Computed values

harmonic transition-state theory on r2SCAN+rVV10//rev-vdW-DF2 run on the reaction N2H4* → NH2NH* + H* on Mo(110) precovered with 1.7 PhEt per nm², 1.75 nm² cell, PhEt: ethylbenzene (remark: the same calculation in rev-vdW-DF2 missed its lab check on clean surfaces' barriers; the search may have missed a lower arrangement of the layer) finished: log10(k_f/s⁻¹) at 200 °C = 10.2, log10(k_f/s⁻¹) at 300 °C = 10.7, log10(k_f/s⁻¹) at 400 °C = 11.1, log10 of the backward rate constant in site⁻¹ s⁻¹ at 300 °C and unit coverages = -3.7
harmonic transition-state theory on r2SCAN+rVV10//rev-vdW-DF2 run on reaction Ru(Cp)* + O* → Ru(cyclo[CCHCHCHCH])* + OH* on Ru(10-11) (remark: the same calculation in rev-vdW-DF2 missed its lab check on barriers) finished: log10 of the forward rate coefficient in s⁻¹ per surface site at 200 °C, for unit coverages of the reactants = -3.1, log10 of the forward rate coefficient in s⁻¹ per surface site at 300 °C, for unit coverages of the reactants = -0.4, log10 of the forward rate coefficient in s⁻¹ per surface site at 400 °C, for unit coverages of the reactants = 1.5, log10 of the backward rate constant in site⁻¹ s⁻¹ at 300 °C and unit coverages = 2.8
harmonic transition-state theory on optB88-vdW//rev-vdW-DF2 run on NH3* → NH2* + H* on acac-precovered Ir(111) (1.9 acac/nm²), 1.61 nm² cell, acac: acetylacetonate (remark: the same calculation in rev-vdW-DF2 missed its lab check on clean surfaces' barriers) finished: log10(k_f/s⁻¹) at 200 °C = 1.1, log10(k_f/s⁻¹) at 300 °C = 3.2, log10(k_f/s⁻¹) at 400 °C = 4.8, log10 of the backward rate constant in site⁻¹ s⁻¹ at 300 °C and unit coverages = 7.4
harmonic transition-state theory on r2SCAN+rVV10//rev-vdW-DF2 run on Rh(CH2CHCH)(CO)2 dissociation into Rh(CO)2 and CH2CHCH on the Si-terminated (011) surface of MnP-type RhSi (lattice axes b < a < c) (remark: the same calculation in rev-vdW-DF2 missed its lab check on barriers) finished: log10(k_f/s⁻¹) at 200 °C = 12.9, log10(k_f/s⁻¹) at 300 °C = 12.9, log10(k_f/s⁻¹) at 400 °C = 12.9, log10 of the backward rate constant in site⁻¹ s⁻¹ at 300 °C and unit coverages = 9.0
harmonic transition-state theory on RPBE//rev-vdW-DF2 run on reaction cyclo[CH2CHCHCHCHCH]* → C6H6* + H* on Mo/N-terminated β-Mo2N(001) finished: log10(k_f/s⁻¹) at 200 °C = 11.0, log10(k_f/s⁻¹) at 300 °C = 11.3, log10(k_f/s⁻¹) at 400 °C = 11.6, log10 of the backward rate constant in site⁻¹ s⁻¹ at 300 °C and unit coverages = 4.3
harmonic transition-state theory on RPBE//rev-vdW-DF2 run on adsorbate reaction SiCl* + H* ⟶ HCl* + Si* on the (110) surface of tungsten (remark: only an estimate, as no saddle converged) finished: log10 of the forward rate coefficient in s⁻¹ per surface site at 200 °C, for unit coverages of the reactants = -11.0, log10 of the forward rate coefficient in s⁻¹ per surface site at 300 °C, for unit coverages of the reactants = -6.7, log10 of the forward rate coefficient in s⁻¹ per surface site at 400 °C, for unit coverages of the reactants = -3.6, log10 of the backward rate constant in site⁻¹ s⁻¹ at 300 °C and unit coverages = 8.5
harmonic transition-state theory on RPBE//rev-vdW-DF2 run on reaction Ru(C6H6)* → Ru(cyclo[CCHCHCHCHCH])* + H* on Al-terminated RuAl(100) finished: log10(k_f/s⁻¹) at 200 °C = -10.4, log10(k_f/s⁻¹) at 300 °C = -6.4, log10(k_f/s⁻¹) at 400 °C = -3.5, log10 of the backward rate constant in site⁻¹ s⁻¹ at 300 °C and unit coverages = 2.7
harmonic transition-state theory on RPBE//rev-vdW-DF2 run on the reaction BH2N(C(CH3)(NCH(CH3)2))(CH(CH3)2)* → iPr-amd* + BH2* on Co(0001), iPr-amd: N,N'-diisopropylacetamidinate (remark: the reactant is unbound in this method, so this means little) finished: log10(k_f/s⁻¹) at 200 °C = 2.9, log10(k_f/s⁻¹) at 300 °C = 4.7, log10(k_f/s⁻¹) at 400 °C = 6.1